DFT results

Crystal & Symmetry & Case & Theory & Volume [Å³/atom] \\
\hline
CoNiSi4 & P4/nmm & 2 + 2 superlattice & SevenNet-0 (machine-learned potential) & 13.1 \\